Relaxed structures from a DFT study of interstitial Pd in HfZrO4 (P-1)

They can include metastable forms and reference structures, such as a clean host or a free molecule. Learned potentials proposed many of the starting structures, and made any amorphous part.

A periodic cell (Hf12O48PdZr12, charge +1, net moment 1 μB), relaxed in DD-RSH-CAM with forces of up to 0.11 eV/Å left:
73
Lattice="-6.0065 5.1987 -5.2178 -6.0416 -5.2094 -5.2139 -3.3502 0.0228 10.493" pbc="T T T"
O -8.579 -0.887 -7.069
Zr -10.299 0.16 -6.73
Hf -7.423 -2.388 -6.357
Hf -7.136 2.793 -6.143
O -8.96 1.625 -5.931
O -10.94 -1.273 -5.312
O -6.348 -3.962 -5.156
O -11.347 1.268 -5.101
O -6.18 1.272 -5.035
O -8.119 -1.715 -4.435
O -8.049 3.456 -4.382
Hf -9.824 -2.815 -4.094
Hf -9.808 2.386 -4.104
Zr -12.049 -0.217 -3.67
Zr -6.96 -0.213 -3.673
O -8.623 0.914 -3.34
O -5.422 -1.337 -2.766
O -10.487 -1.34 -2.706
O -5.33 3.848 -2.679
O -5.847 -3.867 -2.508
O -10.938 1.35 -2.455
O -5.777 1.344 -2.445
O -12.78 -0.876 -1.773
O -7.687 -0.888 -1.798
O -7.641 4.312 -1.783
O -2.423 -0.798 -1.707
Zr -14.48 0.226 -1.498
Zr -9.369 0.231 -1.475
Zr -4.232 0.236 -1.478
Hf -6.482 -2.382 -1.088
Hf -6.467 2.803 -1.045
O -8.181 -3.481 -0.767
O -3.079 1.753 -0.787
O -8.18 1.716 -0.729
O -10.037 -1.257 -0.092
O -4.88 -1.285 -0.13
O -10.503 1.294 0.195
O -5.345 1.266 0.157
O -7.203 -1.707 0.795
O -7.2 3.49 0.833
O -12.302 -1.745 0.853
Hf -8.916 -2.794 1.11
Hf -8.9 2.391 1.153
Zr -11.151 -0.228 1.543
Zr -6.014 -0.221 1.54
Zr -0.901 -0.216 1.564
O -7.742 -4.303 1.848
O -12.961 0.803 1.77
O -2.601 0.887 1.84
O -7.696 0.897 1.864
O -9.605 -1.335 2.511
O -4.445 -1.341 2.521
O -9.535 3.877 2.574
O -10.052 -3.839 2.745
Pd -12.366 2.612 2.667
O -9.96 1.346 2.831
O -4.896 1.349 2.771
O -6.759 -0.904 3.406
Zr -8.423 0.223 3.738
Zr -3.333 0.226 3.735
Hf -5.575 -2.376 4.169
Hf -5.558 2.824 4.159
O -7.334 -3.446 4.447
O -7.264 1.725 4.5
O -9.202 -1.263 5.101
O -4.035 -1.259 5.166
O -9.034 3.973 5.222
O -4.442 1.282 5.377
O -6.422 -1.616 5.995
Hf -8.246 -2.783 6.209
Hf -7.959 2.397 6.422
Zr -5.083 -0.151 6.796
O -6.803 0.896 7.134

A periodic cell (Hf12O48PdZr12), relaxed in DD-RSH-CAM with forces of up to 0.12 eV/Å left:
73
Lattice="-6.0065 5.1987 -5.2178 -6.0416 -5.2094 -5.2139 -3.3502 0.0228 10.493" pbc="T T T"
O -8.558 -0.887 -7.076
Zr -10.276 0.192 -6.754
Hf -7.402 -2.4 -6.347
Hf -7.305 2.844 -6.229
O -9.044 1.69 -5.998
O -10.939 -1.268 -5.338
O -6.318 -3.943 -5.139
O -11.38 1.268 -5.101
O -6.234 1.263 -5.082
O -8.126 -1.718 -4.441
O -8.094 3.476 -4.4
Hf -9.827 -2.817 -4.123
Hf -9.825 2.378 -4.134
Zr -12.056 -0.215 -3.687
Zr -6.951 -0.216 -3.701
O -8.636 0.895 -3.383
O -5.384 -1.343 -2.758
O -10.494 -1.345 -2.732
O -5.365 3.816 -2.704
O -5.851 -3.853 -2.494
O -5.807 1.322 -2.482
O -10.941 1.359 -2.484
O -12.775 -0.883 -1.776
O -7.681 -0.9 -1.824
O -7.652 4.311 -1.809
O -2.468 -0.8 -1.745
Zr -14.485 0.222 -1.482
Zr -9.372 0.214 -1.508
Zr -4.226 0.224 -1.511
Hf -6.485 -2.385 -1.094
Hf -6.463 2.805 -1.076
O -8.183 -3.504 -0.774
O -8.164 1.712 -0.767
O -3.072 1.752 -0.791
O -10.055 -1.317 -0.127
O -4.91 -1.279 -0.133
O -10.441 1.19 0.109
O -5.353 1.274 0.127
O -12.33 -1.808 0.817
O -7.238 -1.698 0.765
O -7.208 3.502 0.802
Hf -8.929 -2.821 1.096
Hf -8.915 2.404 1.109
Zr -11.195 -0.314 1.493
Zr -6.038 -0.22 1.503
Zr -0.892 -0.218 1.537
O -13.103 0.627 1.721
O -7.712 0.914 1.844
O -2.602 0.891 1.825
O -7.726 -4.285 1.862
Pd -11.748 2.309 1.951
O -9.617 -1.34 2.482
O -4.472 -1.335 2.49
O -9.48 3.933 2.555
O -4.908 1.338 2.743
O -10.049 -3.834 2.751
O -9.973 1.376 2.802
O -6.802 -0.924 3.334
Zr -8.456 0.222 3.717
Zr -3.338 0.216 3.711
Hf -5.597 -2.35 4.125
Hf -5.573 2.792 4.131
O -7.297 -3.45 4.472
O -7.277 1.686 4.478
O -9.205 -1.265 5.101
O -4.038 -1.294 5.116
O -9.103 3.961 5.188
O -4.441 1.249 5.355
O -6.515 -1.437 5.885
Hf -8.175 -2.778 6.278
Hf -8.031 2.376 6.376
Zr -5.116 -0.182 6.801
O -6.819 0.938 7.139

A periodic cell (Hf12O48PdZr12, charge -1, net moment 1 μB), relaxed in DD-RSH-CAM:
73
Lattice="-6.0065 5.1987 -5.2178 -6.0416 -5.2094 -5.2139 -3.3502 0.0228 10.493" pbc="T T T"
O -8.559 -0.875 -7.068
Zr -10.285 0.198 -6.759
Hf -7.405 -2.405 -6.36
Hf -7.306 2.811 -6.28
O -9.043 1.663 -5.97
O -10.943 -1.26 -5.337
O -6.33 -3.945 -5.14
O -11.386 1.272 -5.1
O -6.22 1.259 -5.067
O -8.131 -1.714 -4.436
O -8.093 3.47 -4.411
Hf -9.825 -2.815 -4.119
Hf -9.821 2.38 -4.133
Zr -12.058 -0.215 -3.678
Zr -6.954 -0.206 -3.704
O -8.633 0.903 -3.371
O -5.392 -1.327 -2.763
O -10.485 -1.343 -2.729
O -5.369 3.817 -2.7
O -5.855 -3.843 -2.496
O -5.824 1.332 -2.474
O -10.939 1.361 -2.483
O -12.754 -0.872 -1.762
O -7.685 -0.896 -1.822
O -7.653 4.311 -1.813
O -2.465 -0.77 -1.709
Zr -14.492 0.215 -1.473
Zr -9.373 0.222 -1.5
Zr -4.227 0.236 -1.516
Hf -6.492 -2.384 -1.098
Hf -6.473 2.809 -1.067
O -8.181 -3.508 -0.781
O -8.168 1.713 -0.758
O -3.08 1.771 -0.79
O -10.043 -1.309 -0.121
O -4.911 -1.281 -0.142
O -10.445 1.196 0.109
O -5.347 1.28 0.122
O -7.245 -1.706 0.749
O -12.314 -1.802 0.829
O -7.211 3.507 0.809
Hf -8.94 -2.837 1.101
Hf -8.936 2.401 1.141
Zr -11.181 -0.29 1.518
Zr -6.038 -0.225 1.485
Zr -0.896 -0.232 1.521
O -13.127 0.607 1.705
O -7.677 0.915 1.834
O -2.603 0.89 1.817
O -7.721 -4.285 1.861
Pd -11.839 2.286 1.944
O -9.615 -1.36 2.486
O -4.456 -1.33 2.487
O -9.414 3.934 2.58
O -4.905 1.341 2.742
O -10.041 -3.841 2.759
O -9.867 1.318 2.83
O -6.796 -0.959 3.271
Zr -8.408 0.202 3.743
Zr -3.345 0.214 3.712
Hf -5.602 -2.344 4.139
Hf -5.558 2.796 4.147
O -7.303 -3.447 4.469
O -7.256 1.693 4.488
O -9.234 -1.269 5.096
O -4.029 -1.299 5.107
O -9.099 3.956 5.188
O -4.434 1.243 5.348
O -6.596 -1.342 5.773
Hf -8.187 -2.749 6.258
Hf -8.024 2.382 6.378
Zr -5.138 -0.249 6.82
O -6.833 0.943 7.151

A periodic cell (Hf12O48PdZr12, charge -2), relaxed in DD-RSH-CAM with forces of up to 0.10 eV/Å left:
73
Lattice="-6.0065 5.1987 -5.2178 -6.0416 -5.2094 -5.2139 -3.3502 0.0228 10.493" pbc="T T T"
O -8.574 -0.844 -7.087
Zr -10.243 0.272 -6.822
Hf -7.51 2.756 -6.366
Hf -7.381 -2.372 -6.332
O -9.04 1.555 -5.76
O -10.958 -1.234 -5.322
O -6.436 -3.848 -5.183
O -6.242 1.234 -5.064
O -11.428 1.321 -5.054
O -8.175 -1.658 -4.466
O -8.18 3.524 -4.455
Hf -9.844 -2.783 -4.133
Hf -9.814 2.374 -4.063
Zr -6.926 -0.253 -3.687
Zr -12.067 -0.191 -3.678
O -8.59 0.935 -3.282
O -5.395 -1.378 -2.72
O -10.501 -1.311 -2.712
O -5.446 3.714 -2.679
O -5.858 -3.861 -2.461
O -5.821 1.277 -2.451
O -10.939 1.353 -2.442
O -2.57 -0.89 -1.855
O -12.83 -0.903 -1.797
O -7.701 -0.919 -1.81
O -7.675 4.317 -1.837
Zr -9.36 0.243 -1.473
Zr -4.252 0.208 -1.506
Hf -6.481 -2.384 -1.068
Hf -6.467 2.832 -1.071
O -8.195 -3.468 -0.757
O -3.099 1.765 -0.828
O -8.162 1.718 -0.735
O -4.929 -1.258 -0.112
O -10.031 -1.218 -0.095
O -5.368 1.298 0.146
O -10.48 1.347 0.173
O -7.255 -1.673 0.808
Pd -13.456 -0.377 0.816
O -7.226 3.547 0.79
O -12.114 -2.021 0.968
Hf -8.971 -2.788 1.114
Hf -8.904 2.438 1.122
Zr -6.05 -0.188 1.524
Zr -0.857 -0.197 1.459
Zr -11.099 -0.074 1.634
O -7.772 -4.28 1.848
O -7.711 0.946 1.849
O -2.595 0.945 1.81
O -12.447 1.61 2.333
O -9.57 -1.305 2.545
O -4.487 -1.307 2.506
O -9.63 3.894 2.457
O -10.107 -3.81 2.724
O -4.908 1.389 2.747
O -9.935 1.359 2.811
O -6.752 -0.813 3.391
Zr -8.547 -4.925 3.739
Zr -3.318 0.249 3.685
Zr -8.454 0.226 3.777
Hf -5.594 -2.32 4.138
Hf -5.559 2.831 4.182
O -7.362 -3.303 4.342
O -7.284 1.74 4.487
O -9.322 3.905 5.03
O -9.186 -1.237 5.143
O -3.999 -1.244 5.089
O -4.435 1.261 5.325
O -6.366 -1.58 5.925
Hf -7.977 -2.887 6.334
Hf -8.043 2.306 6.385
Zr -5.15 -0.2 6.732
O -6.903 0.829 7.091

A periodic cell (Hf12O48PdZr12, charge -3, net moment 1 μB), relaxed in DD-RSH-CAM with forces of up to 0.11 eV/Å left:
73
Lattice="-6.0065 5.1987 -5.2178 -6.0416 -5.2094 -5.2139 -3.3502 0.0228 10.493" pbc="T T T"
O -8.541 -0.861 -6.963
Zr -10.218 0.236 -6.823
Hf -7.363 -2.394 -6.297
Hf -7.528 2.741 -6.337
O -9.039 1.538 -5.719
O -10.967 -1.256 -5.283
O -6.441 -3.867 -5.143
O -6.247 1.214 -5.026
O -11.436 1.316 -5.032
O -8.162 -1.691 -4.403
O -8.197 3.513 -4.419
Hf -9.843 -2.794 -4.099
Hf -9.822 2.355 -4.037
Zr -12.076 -0.211 -3.668
Zr -6.928 -0.267 -3.648
O -8.596 0.921 -3.244
O -5.396 -1.392 -2.685
O -10.496 -1.314 -2.684
O -5.453 3.695 -2.636
O -5.874 -3.882 -2.444
O -10.95 1.334 -2.422
O -5.829 1.265 -2.418
O -12.848 -0.957 -1.84
O -7.699 -0.928 -1.767
O -2.574 -0.888 -1.822
O -7.683 4.301 -1.809
Zr -14.543 0.236 -1.467
Zr -4.256 0.203 -1.476
Zr -9.375 0.225 -1.436
Hf -6.476 -2.406 -1.043
Hf -6.478 2.817 -1.035
O -3.101 1.752 -0.793
O -8.197 -3.479 -0.733
O -8.158 1.687 -0.702
O -10.02 -1.257 -0.079
O -4.929 -1.268 -0.086
O -5.371 1.285 0.18
O -10.488 1.38 0.169
O -7.249 -1.688 0.842
Pd -13.452 -0.338 0.796
O -7.25 3.534 0.799
O -12.134 -2.04 1.003
Hf -8.978 -2.786 1.15
Hf -8.929 2.406 1.149
Zr -0.85 -0.213 1.489
Zr -6.055 -0.199 1.557
Zr -11.157 -0.077 1.69
O -2.604 0.924 1.837
O -7.77 -4.286 1.857
O -7.709 0.934 1.879
O -12.455 1.641 2.384
O -4.492 -1.323 2.535
O -9.651 3.881 2.476
O -9.544 -1.33 2.597
O -10.12 -3.822 2.746
O -4.907 1.388 2.78
O -9.927 1.369 2.856
O -6.741 -0.798 3.429
Zr -3.321 0.243 3.717
Zr -8.467 0.214 3.804
Hf -5.593 -2.334 4.164
Hf -5.569 2.833 4.223
O -7.377 -3.283 4.341
O -7.293 1.734 4.516
O -4.002 -1.238 5.115
O -9.343 3.864 5.07
O -9.18 -1.25 5.19
O -4.441 1.254 5.356
O -6.367 -1.587 5.951
Hf -7.978 -2.894 6.351
Hf -8.052 2.318 6.407
Zr -5.155 -0.201 6.757
O -6.918 0.822 7.118

A periodic cell (Hf12O48PdZr12, charge -4), relaxed in DD-RSH-CAM:
73
Lattice="-6.0065 5.1987 -5.2178 -6.0416 -5.2094 -5.2139 -3.3502 0.0228 10.493" pbc="T T T"
O -8.522 -0.845 -6.957
Zr -10.214 0.216 -6.841
Hf -7.354 -2.401 -6.3
Hf -7.513 2.756 -6.327
O -9.035 1.559 -5.738
O -10.971 -1.272 -5.273
O -6.421 -3.865 -5.128
O -6.25 1.217 -5.015
O -11.432 1.322 -5.041
O -8.164 -1.695 -4.401
O -8.193 3.51 -4.415
Hf -9.851 -2.791 -4.084
Hf -4.702 2.296 -4.051
Hf -9.819 2.349 -4.047
Zr -12.074 -0.226 -3.698
Zr -6.93 -0.276 -3.639
O -8.605 0.917 -3.243
O -5.394 -1.408 -2.688
O -10.494 -1.282 -2.659
O -5.466 3.67 -2.603
O -5.88 -3.889 -2.445
O -5.836 1.243 -2.41
O -10.966 1.336 -2.421
O -12.944 -1.078 -2.032
O -7.702 -0.934 -1.767
O -2.572 -0.889 -1.815
O -7.703 4.296 -1.829
Zr -14.475 0.21 -1.497
Zr -4.254 0.193 -1.469
Zr -9.405 0.216 -1.431
Hf -6.467 -2.408 -1.041
Hf -6.504 2.809 -1.039
Hf -11.661 -2.274 -0.905
O -3.102 1.749 -0.794
O -8.187 -3.481 -0.733
O -8.159 1.661 -0.702
O -4.922 -1.26 -0.084
O -9.957 -1.273 -0.031
O -5.373 1.285 0.18
O -10.465 1.409 0.171
O -7.287 3.562 0.723
Pd -13.408 -0.376 0.756
O -7.229 -1.683 0.858
O -12.103 -2.099 1.135
Hf -8.975 -2.781 1.163
Hf -8.93 2.415 1.151
Zr -0.831 -0.213 1.499
Zr -6.052 -0.18 1.566
Zr -11.174 -0.086 1.663
O -7.749 -4.283 1.827
O -2.605 0.928 1.83
O -7.706 0.952 1.891
O -12.459 1.627 2.368
O -4.5 -1.324 2.526
O -9.674 3.879 2.469
O -9.531 -1.327 2.611
O -10.11 -3.834 2.748
O -4.899 1.42 2.777
O -9.924 1.374 2.863
O -6.723 -0.75 3.454
Zr -3.337 0.271 3.712
Zr -8.47 0.231 3.817
Hf -5.597 -2.328 4.156
O -7.409 -3.232 4.281
O -7.3 1.762 4.553
O -4.012 -1.216 5.103
O -9.336 3.878 5.089
O -9.181 -1.243 5.196
O -4.442 1.266 5.36
O -6.361 -1.608 5.955
Hf -7.97 -2.921 6.331
Zr -5.155 -0.194 6.748
O -6.942 0.78 7.116

A periodic cell (Hf12O48PdZr12, charge +2), relaxed in HSE06:
73
Lattice="-6.0065 5.1987 -5.2178 -6.0416 -5.2094 -5.2139 -3.3502 0.0228 10.493" pbc="T T T"
O -8.625 -0.899 -6.97
Zr -10.529 0.191 -6.882
Hf -7.29 2.83 -6.315
O -9.099 1.717 -6.054
O -10.998 -1.282 -5.349
Pd -8.582 0.004 -5.205
O -6.27 -3.935 -5.132
O -11.414 1.278 -5.122
O -6.17 1.283 -5.058
O -8.069 -1.711 -4.356
O -8.12 3.456 -4.431
Hf -9.877 -2.826 -4.093
Hf -9.879 2.462 -4.103
Zr -12.069 -0.219 -3.685
Zr -6.637 -0.191 -3.524
O -8.541 0.904 -3.438
O -5.383 3.862 -2.765
O -10.446 -1.321 -2.718
O -5.229 -1.383 -2.643
O -5.932 -3.815 -2.546
O -10.893 1.357 -2.491
O -5.742 1.349 -2.427
O -12.751 -0.859 -1.768
O -2.47 -0.873 -1.779
O -7.595 -0.832 -1.769
O -7.631 4.354 -1.799
Zr -14.468 0.216 -1.481
Zr -9.373 0.199 -1.483
Zr -4.147 0.23 -1.444
Hf -6.506 2.809 -1.056
Hf -6.493 -2.375 -1.025
O -8.214 -3.442 -0.771
O -8.21 1.728 -0.794
O -3.006 1.758 -0.764
O -4.891 -1.26 -0.057
O -10.01 -1.245 -0.072
O -10.508 1.27 0.158
O -5.354 1.276 0.156
O -7.218 3.466 0.833
O -12.306 -1.706 0.882
O -7.216 -1.72 0.855
Hf -8.944 -2.802 1.136
Hf -8.935 2.398 1.127
Zr -0.972 -0.217 1.469
Zr -11.145 -0.174 1.569
Zr -6.049 -0.19 1.568
O -7.756 -4.321 1.831
O -2.647 0.889 1.804
O -12.924 0.853 1.852
O -7.766 0.886 1.856
O -4.459 -1.319 2.533
O -9.553 3.858 2.538
O -9.623 -1.332 2.578
O -10.052 -3.854 2.77
O -10.072 1.347 2.803
O -4.922 1.377 2.763
O -6.754 -0.851 3.474
Zr -3.344 0.241 3.743
Zr -8.448 0.245 3.771
Hf -10.638 -2.436 4.19
Hf -5.567 -2.371 4.168
Hf -5.542 2.836 4.174
O -7.296 -3.452 4.448
O -7.259 1.77 4.466
O -4.001 -1.254 5.137
O -9.121 3.959 5.145
O -9.103 -1.253 5.209
O -4.468 1.29 5.38
O -6.295 -1.735 6.078
Hf -8.018 -2.799 6.329
Hf -7.97 2.425 6.356
Zr -5.126 -0.205 6.775
O -6.847 0.878 7.097

A periodic cell (Hf12O48PdZr12, charge +2), relaxed in DD-RSH-CAM:
73
Lattice="-6.0065 5.1987 -5.2178 -6.0416 -5.2094 -5.2139 -3.3502 0.0228 10.493" pbc="T T T"
O -8.624 -0.897 -6.963
Zr -10.524 0.193 -6.881
Hf -7.29 -2.463 -6.302
Hf -7.298 2.833 -6.32
O -9.092 1.709 -6.038
O -11.007 -1.28 -5.355
Pd -8.583 0.002 -5.204
O -6.26 -3.933 -5.126
O -11.404 1.28 -5.117
O -6.16 1.282 -5.052
O -8.075 -1.705 -4.371
O -8.13 3.475 -4.449
Hf -9.869 -2.83 -4.088
Hf -9.877 2.465 -4.105
Zr -12.073 -0.221 -3.687
Zr -6.643 -0.191 -3.526
O -8.543 0.901 -3.444
O -5.388 3.87 -2.768
O -5.242 -1.376 -2.65
O -10.461 -1.319 -2.725
O -5.918 -3.821 -2.539
O -10.878 1.357 -2.483
O -5.738 1.341 -2.425
O -12.768 -0.883 -1.793
O -2.486 -0.886 -1.801
O -7.607 -0.848 -1.792
O -7.647 4.33 -1.822
Zr -14.463 0.216 -1.481
Zr -9.37 0.198 -1.486
Zr -4.145 0.23 -1.445
Hf -6.509 2.809 -1.056
Hf -6.495 -2.375 -1.025
O -8.2 -3.464 -0.751
O -8.197 1.707 -0.778
O -2.996 1.738 -0.745
O -4.901 -1.263 -0.063
O -10.021 -1.245 -0.083
O -10.496 1.271 0.169
O -5.341 1.276 0.164
O -7.23 -1.696 0.831
O -7.232 3.488 0.809
O -12.319 -1.683 0.865
Hf -8.939 -2.803 1.136
Hf -8.931 2.399 1.127
Zr -0.974 -0.217 1.47
Zr -11.148 -0.172 1.572
Zr -6.054 -0.19 1.568
O -2.632 0.901 1.826
O -7.737 -4.3 1.855
O -12.911 0.871 1.876
O -7.749 0.909 1.88
O -4.476 -1.316 2.525
O -9.569 3.862 2.528
O -9.639 -1.332 2.57
O -10.035 -3.858 2.778
O -10.057 1.345 2.811
O -4.907 1.373 2.772
O -6.773 -0.873 3.45
Zr -3.339 0.24 3.744
Zr -8.444 0.246 3.773
Hf -5.571 -2.371 4.168
Hf -5.545 2.836 4.173
O -7.282 -3.477 4.472
O -7.245 1.747 4.491
O -4.014 -1.256 5.129
O -9.134 3.959 5.137
O -9.113 -1.255 5.204
O -4.455 1.292 5.389
O -6.31 -1.711 6.056
Hf -8.015 -2.799 6.329
Hf -7.968 2.426 6.356
Zr -5.13 -0.204 6.774
O -6.831 0.903 7.121

A periodic cell (Hf12O48PdZr12, charge +3, atomic moments summing to 0.9 μB), relaxed in r2SCAN:
73
Lattice="-6.0065 5.1987 -5.2178 -6.0416 -5.2094 -5.2139 -3.3502 0.0228 10.493" pbc="T T T"
O -8.588 -0.852 -7.025
Zr -10.359 0.116 -6.696
Hf -7.463 -2.381 -6.345
Hf -7.1 2.821 -6.091
O -9.008 1.73 -6.027
O -10.951 -1.299 -5.277
O -6.405 -3.975 -5.178
O -11.364 1.275 -5.102
O -6.205 1.276 -5.054
O -8.118 -1.777 -4.39
O -8.062 3.418 -4.353
Hf -9.858 -2.819 -4.078
Hf -9.854 2.425 -4.082
Zr -12.061 -0.221 -3.661
Zr -6.983 -0.208 -3.679
O -8.683 0.858 -3.453
O -10.465 -1.35 -2.68
O -5.261 -1.417 -2.698
O -5.322 3.833 -2.657
Pd -3.046 -2.594 -2.593
O -5.89 -3.867 -2.517
O -5.83 1.338 -2.461
O -10.96 1.369 -2.463
O -7.592 -0.845 -1.77
O -2.48 -0.895 -1.72
O -12.76 -0.835 -1.734
O -7.639 4.342 -1.73
Zr -14.497 0.23 -1.506
Zr -9.381 0.217 -1.484
Zr -4.308 0.255 -1.455
Hf -6.487 -2.408 -1.043
Hf -6.499 2.797 -1.035
O -8.211 -3.434 -0.782
O -3.106 1.75 -0.804
O -8.227 1.759 -0.773
O -10.019 -1.256 -0.073
O -4.884 -1.279 -0.074
O -10.544 1.299 0.161
O -5.409 1.276 0.157
O -12.325 -1.725 0.888
O -7.202 -1.74 0.855
O -7.218 3.454 0.864
Hf -8.93 -2.777 1.119
Hf -8.942 2.425 1.129
Zr -11.121 -0.232 1.543
Zr -6.046 -0.199 1.568
Zr -0.935 -0.214 1.588
O -7.789 -4.322 1.814
O -2.672 0.849 1.814
O -12.948 0.922 1.809
O -7.83 0.866 1.852
O -4.467 -1.351 2.549
O -9.6 -1.32 2.544
O -9.543 3.886 2.599
O -10.107 -3.814 2.741
O -10.154 1.431 2.788
O -4.962 1.37 2.766
O -6.748 -0.844 3.533
Zr -3.367 0.239 3.745
Zr -8.446 0.228 3.761
Hf -5.574 -2.406 4.167
Hf -5.57 2.839 4.164
O -7.364 -3.405 4.44
O -7.307 1.793 4.477
O -9.224 -1.257 5.139
O -4.067 -1.256 5.185
O -9.026 3.992 5.259
O -4.477 1.318 5.363
O -6.425 -1.706 6.111
Hf -8.331 -2.806 6.17
Hf -7.967 2.401 6.429
Zr -5.072 -0.096 6.779
O -6.84 0.876 7.112

A periodic cell (Hf12O48PdZr12, charge -1, atomic moments summing to 0.8 μB), relaxed in r2SCAN with forces of up to 0.13 eV/Å left:
73
Lattice="-6.0065 5.1987 -5.2178 -6.0416 -5.2094 -5.2139 -3.3502 0.0228 10.493" pbc="T T T"
O -8.457 -0.751 -6.881
Zr -10.26 0.229 -6.733
Hf -7.384 2.801 -6.361
Hf -7.322 -2.39 -6.275
O -9.118 1.804 -6.036
O -10.916 -1.296 -5.345
O -6.332 1.264 -5.153
O -6.252 -3.938 -5.083
O -11.386 1.282 -5.106
O -8.098 -1.771 -4.377
O -8.102 3.453 -4.409
Hf -9.845 -2.826 -4.129
Hf -9.815 2.389 -4.122
Zr -12.051 -0.231 -3.731
Zr -6.911 -0.237 -3.695
O -8.659 0.857 -3.44
O -5.349 3.869 -2.752
O -10.45 -1.353 -2.719
O -5.358 -1.403 -2.69
O -5.867 -3.858 -2.485
O -10.959 1.346 -2.485
O -5.866 1.376 -2.508
O -12.784 -0.93 -1.901
O -7.637 -0.863 -1.768
O -2.508 -0.842 -1.82
O -7.63 4.337 -1.779
Zr -14.449 0.199 -1.477
Zr -9.377 0.211 -1.503
Zr -4.268 0.209 -1.545
Hf -6.482 -2.397 -1.068
Hf -6.468 2.819 -1.096
O -8.198 -3.452 -0.793
O -8.178 1.734 -0.81
O -3.023 1.701 -0.771
O -10.044 -1.31 -0.096
O -4.901 -1.26 -0.11
O -10.475 1.245 0.127
O -5.377 1.282 0.102
O -12.615 -1.373 0.59
O -7.216 -1.736 0.835
O -7.208 3.457 0.783
Hf -8.954 -2.803 1.131
Hf -8.925 2.37 1.1
Zr -6.024 -0.215 1.537
Zr -0.921 -0.201 1.511
Zr -11.145 -0.25 1.612
O -7.735 -4.322 1.787
O -7.733 0.889 1.823
O -2.643 0.877 1.803
O -12.873 0.919 1.906
O -4.433 -1.355 2.498
O -9.562 3.835 2.498
O -9.408 -1.297 2.585
O -10.049 1.374 2.748
O -4.946 1.379 2.722
O -9.916 -3.868 2.812
O -6.697 -0.842 3.494
Zr -3.354 0.222 3.713
Zr -8.471 0.223 3.753
Hf -5.575 2.855 4.134
Hf -5.569 -2.41 4.151
O -7.297 1.792 4.441
O -7.284 -3.476 4.461
O -4.001 -1.31 5.108
O -9.211 3.933 5.104
O -9.104 -1.259 5.199
O -4.435 1.216 5.304
O -6.28 -1.831 6.072
Hf -8.184 2.456 6.261
Hf -8.045 -2.824 6.376
Zr -5.147 -0.278 6.736
O -7.141 0.595 6.874
Pd -5.834 2.278 7.16
